compound & method & remark & formation energy per atom [eV atom⁻¹] \\
\hline
amorphous Si45La36Al19 oxide & DFT (r2SCAN) & a learned potential made the glass & -3.283 \\
a-Ge–Si–As–Se (11.5 at.% Ge, 11 at.% Si, 24 at.% As and 53.5 at.% Se) & r2SCAN+D3 & a learned potential made the glass & -0.168 \\
a-GeTe (atomic ratio Ge:Te = 25:75) & r2SCAN+D3 & a learned potential made the glass & 0.0586 \\
a-Ge–Sb–S (15 at.% Ge, 22 at.% Sb and 63 at.% S) & r2SCAN+D3 & a learned potential made the glass & -0.255 \\
a-Si-Al-O-N (cation ratio Si:Al = 80:20, N/(N+O) = 0.2) & DFT (r2SCAN) & a learned potential made the glass & -2.491 \\
amorphous Si51.5Al40.5Y8 oxide & DFT (r2SCAN) & a learned potential made the glass & -3.047 \\
a-MgSiAlOx (Mg:Si:Al = 36:35:29) & DFT (r2SCAN) & a learned potential made the glass & -2.982 \\
a-Ge–Si–Se (18.5 at.% Ge, 15 at.% Si and 66.5 at.% Se) & r2SCAN+D3 & a learned potential made the glass & -0.279 \\
a-Si–Sb–Te–S (19 at.% Si, 8 at.% Sb, 8.8 at.% Te and 64.2 at.% S) & r2SCAN+D3 & a learned potential made the glass & -0.393 \\
amorphous Ge36As19S45 & r2SCAN+D3 & a learned potential made the glass & -0.142 \\
a-Ge–As–Sb–Se (11.5 at.% Ge, 24 at.% As, 11 at.% Sb and 53.5 at.% Se) & r2SCAN+D3 & a learned potential made the glass & -0.100 \\